[r2SCAN+rVV10] MgAsP [C222]: calculated direct gap E_g,dir = 1.329 eV
[M05-2X] Rb2MgIBr3 [Immm], at 3 GPa: calculated direct gap E_g,dir = 7.723 eV
[WC] TlBa₂PCl₂ [P6̄m2], +3% isotropic strain within the (0001) plane: calculated direct gap E_g,dir = 0.468 eV
[SCAN+rVV10] MnGeO2 [Cmc21], -1% biaxial strain in the (010) plane: calculated direct gap E_g,dir = 1.678 eV
[GAM] BiSe2 [P-1]: calculated direct gap E_g,dir = 0.608 eV
[LDA] AlInZn₃S₆ [R3], constrained to the Zn₃InAlSe₆ lattice: calculated direct gap E_g,dir = 1.451 eV
[sX-LDA] Zn₂Cd₃MgSe₆ [Cm], (001)-plane biaxial strain: -1.5%, cell clamped out of plane: calculated direct gap E_g,dir = 1.772 eV
[HSE06] CaSiSeO₆ [P312]: calculated direct gap E_g,dir = 5.646 eV
[rev-vdW-DF2] CIF3 [Cmc21]: calculated direct gap E_g,dir = 3.042 eV
[revPBE0] Cd₃MgS₂Se₂ [Fmm2]: calculated direct gap E_g,dir = 2.966 eV
[HSE12] BaGeAs₂O₈ [C2/m], -1.6% isotropic strain within the (001) plane: calculated direct gap E_g,dir = 5.689 eV, median energy of optical transitions = 13.04 eV
[MS-B86bl] AgYSe₂ [P4̄2₁m]: calculated direct gap E_g,dir = 1.170 eV
[DD-PBE0] ZrTlAg₃S₄ [P4̄3m], +1% isotropic strain within the (001) plane: calculated direct gap E_g,dir = 3.641 eV
[LDA] Zn₇MgO₈ [Cm]: calculated direct gap E_g,dir = 0.949 eV
[PBEsol+D3(BJ)] HBr phase III, +1.2% isotropic strain within the (001) plane: calculated direct gap E_g,dir = 4.767 eV
[GW (G₀W₀@HSE06)] Mg5BeNiO8 [Immm]: calculated direct gap E_g,dir = 5.104 eV
[r2SCAN50] SiC [P3m1]: calculated direct gap E_g,dir = 6.628 eV [observed: SiC (cubic, F-43m): smallest direct gap = 6.0 eV (300 K)]
[GW (G₀W₀@PBEsol)] 2H-AlCuO₂, +2.4% uniaxial deformation along [112̄0]: calculated direct gap E_g,dir = 3.170 eV
[HSE06] Al₃InSbAs₃ [P3m1], -2% isotropic strain within the (0001) plane: calculated direct gap E_g,dir = 1.230 eV, E_strain = 9.687 meV per atom, ⟨σ_∥⟩ (tension positive) = -3.083 GPa
[HSE06] Lu₂O₃ [Cmcm], -2% isotropic strain within the (010) plane: calculated direct gap E_g,dir = 4.212 eV, median energy of optical transitions = 11.07 eV [observed: unstrained Lu2O3 (Ia-3): band gap = 5.5 eV]
[M05-2X] Pb₄Cs₄I₃Cl₉ [Pm], +2% isotropic strain within the (100) plane: calculated direct gap E_g,dir = 5.963 eV
[HSE06+D3(BJ)] ZrTiS6 [P-1]: calculated direct gap E_g,dir = 1.564 eV, directionally averaged hole effective mass (harmonic mean) = 0.623 m_e
[DD-r2SCANH] SnAl₂Se [I4̄2d]: calculated direct gap E_g,dir = 1.694 eV
[SCC-DFTB+LJ (tight binding)] C₂₂H₁₄N₂O₂S [C2/c], -0.8% isotropic strain within the (100) plane: calculated direct gap E_g,dir = 2.431 eV